Simulation summary

wurtzite ZnO with 25% Cd on the cation sublattice (fully relaxed, single Zn$_{36}$Cd$_{12}$O$_{48}$ SQS, single domain) was studied in r2SCAN meta-GGA (remark: not checked against measurements), where its piezoelectric stress coefficient e$_{33}$ equals 1.39 C/m², its piezoelectric stress coefficient e$_{31}$ equals -0.65 C/m², its piezoelectric stress coefficient e$_{15}$ equals -0.51 C/m² and its piezoelectric modulus e$_{31}$,f of a laterally clamped film equals -1.46 C/m². An In atom (bonded to 6 O; 2.55 Å from the defect) at interstitial H (charge +1; as a hydroxyl; nearest metals Ga at 2.5 Å, Ga at 2.5 Å, In at 2.6 Å, Ga at 2.7 Å and In at 3.1 Å) in amorphous In-Ga-Zn oxide (In:Ga:Zn = 2:2:1) was studied in LAK on r2SCAN geometries (remark: such values missed their lab check, which had only other elements; a learned potential made the glass), where its C_Q(¹¹⁵In) equals -342 MHz.